DFT results

step in which adsorbed MoHO<sub>2</sub>Br and adsorbed H react to give adsorbed MoO<sub>2</sub>Br and adsorbed H<sub>2</sub> on Mo(110) by r2SCAN+rVV10//rev-vdW-DF2 (remark: this method puts whole depositions too far uphill) -> Δ<sub>r</sub>E for separately adsorbed species 0.95 eV
Rh(CH<sub>2</sub>CHCH<sub>2</sub>)<sub>3</sub>* dissociation into Rh(CH<sub>2</sub>CHCH<sub>2</sub>)<sub>2</sub>* and CH<sub>2</sub>CHCH<sub>2</sub>* on Rh(211) by optB88-vdW//rev-vdW-DF2 (remark: this method puts whole depositions too far uphill) -> Δ<sub>r</sub>E for separately adsorbed species -1.34 eV
single-silanol-terminated (101) surface of α-cristobalite SiO<sub>2</sub> with a hydroxyl density of 4.9 nm⁻², etch step (*O)2HfF2 + H2O(g) → (*O)HfF2(OH) + *OH (H2O breaking the Hf-O back bond; once the site has reacted with 1 HF; Hf in place of the reacting Si atom; the site also has a dative bond to *OH), supercell cross-section 1.63 nm² by r2SCAN+rVV10 (remark: not checked against measurements; other bonds change too) -> reaction energy from separated reactants to product at the most favorable site found -0.33 eV
hydroxylated monoclinic ZrO<sub>2</sub> (-111) surface with a bridging OH density of 4.5 nm⁻², reaction BuPO3H2 → O2P(OH)Bu* + H* (by O-H scission; BuPO3H2 = butylphosphonic acid), simulation cell cross-section 1.33 nm² by rev-vdW-DF2//r2SCAN+rVV10 (remark: not checked against measurements; the product is barely a minimum) -> reaction energy from the separated reactants to the adsorbed products -2.22 eV
step in which adsorbed RuO(OH) and adsorbed H react to give adsorbed RuO and adsorbed H<sub>2</sub>O on Ru(10-11) by rev-vdW-DF2 (remark: this method puts whole depositions too far uphill) -> Δ<sub>r</sub>E for separately adsorbed species 0.95 eV
the reaction NH3* + F* → NH2* + HF* on Si-terminated PtSi(011) (axes b < a < c) by rev-vdW-DF2 (remark: not checked against measurements) -> Δ<sub>r</sub>E for separately adsorbed species 1.61 eV
clean (110) surface of tungsten, reaction MoCl5 → MoCl5* (between the inhibitors) at a full inhibitor layer of butylamine (bound by BuNH2 → C4H10N* + ½ H2; 6.1 per nm²), less one molecule per cell,, simulation cell cross-section 1.48 nm² by r2SCAN+rVV10 (remark: not checked against measurements) -> reaction energy from the separated reactants to the adsorbed products -3.14 eV
a-Si<sub>3</sub>N<sub>4</sub> slab terminated by NH<sub>2</sub> (4.3 nm⁻²) and NH (4.3 nm⁻²), reaction [C11H19O2]* + MoCl5 → Cl* + [C11H19O2]MoCl4 at a full inhibitor layer of 2,2,6,6-tetramethyl-3,5-heptanedione (enol) (bound by Hthd + NH2* → C11H19O2* + NH3; 1.7 per nm²), less one molecule per cell,, simulation cell cross-section 1.16 nm² by rev-vdW-DF2//r2SCAN+rVV10 (remark: not checked against measurements; its edge-sharing tetrahedra may be unusually reactive; one patch of a glass that a learned potential made; the reference layer relaxed to a lower form; the slab has a lower form) -> E(separated products) − E(separated reactants) -0.79 eV
clean (111) surface of copper, reaction MeSH → SMe* + H* (by S-H scission; MeSH = methanethiol), simulation cell cross-section 0.88 nm² by r2SCAN+rVV10 (remark: not checked against measurements) -> reaction energy from the separated reactants to the adsorbed products -1.59 eV
amorphous HfO<sub>2</sub> with 6.7 OH/nm², reaction C6H5S* + H2O → PhSH + OH* at a full inhibitor layer of benzenethiol (bound by PhSH + OH* → C6H5S* + H2O; 4.2 per nm²), simulation cell cross-section 1.19 nm² by HSE06-D3(BJ)//r2SCAN+rVV10 (remark: r2SCAN+rVV10 missed its lab check on layers' densities and losses; one patch of a glass that a learned potential made) -> reaction energy from the separated reactants to the adsorbed products -0.52 eV, E(separated products) − E(separated reactants) 0.42 eV, desorption energy of the gaseous by-product 0.94 eV
HN(CH<sub>3</sub>)<sub>2</sub>* → N(CH<sub>3</sub>)<sub>2</sub>* + H* on C49 TiSi<sub>2</sub>(021) (Si-terminated, a < c < b setting) by rev-vdW-DF2 (remark: not checked against measurements) -> Δ<sub>r</sub>E for separately adsorbed species -0.52 eV
Si(100)-(2×1), with one H on each dimer atom, reaction MoCl5 → MoCl5* (in which the surface's Si-Si bond parts), 1.18 nm² cell by HSE06-D3(BJ)//r2SCAN+rVV10 (remark: not checked against measurements; other bonds change too) -> reaction energy from the separated reactants to the adsorbed products -0.87 eV